Computed values

* PdPtNiGa (space group P4/nmm): r2SCAN meta-GGA (remark: doubtful: it includes the strain energy of another functional's geometry) formation energy from the elements -0.42 eV/atom
* LaAu2O4 (space group I41/a): GAM (remark: doubtful: it includes the strain energy of another functional's geometry) formation energy from the elements -1.02 eV/atom
* Cd$_2$GeSe$_4$ (space group Aem2): MACE-MPA-0 (machine-learned potential) formation energy from the elements -0.41 eV/atom
* In6NPAs4 (space group Pm): r2SCAN meta-GGA formation energy from the elements -0.26 eV/atom
* CuMo (space group Pmma): RPA@r²SCAN formation energy from the elements 0.26 eV/atom
* B$_2$LaTi$_2$ (space group I4/mmm): r2SCAN meta-GGA formation energy from the elements -0.20 eV/atom
* In$_3$Pd$_{12}$Sn (space group P4/mmm): r2SCAN meta-GGA formation energy from the elements -0.48 eV/atom
* Hf$_2$S$_3$Se (space group R3m): rVV10 formation energy from the elements -1.38 eV/atom
* Co$_2$La$_6$Pt (space group P-31m): SOGGA formation energy from the elements -0.21 eV/atom
* Al5NbRhRu5 (space group I-4m2): r²SCAN+rVV10 formation energy from the elements -0.81 eV/atom
* Al$_8$Cu$_4$Zr (space group I4/mmm): HSE06 hybrid DFT (remark: doubtful: it includes the strain energy of another functional's geometry) formation energy from the elements -0.27 eV/atom
* Co$_2$CuSc$_4$ (space group R-3m): r2SCAN meta-GGA formation energy from the elements -0.18 eV/atom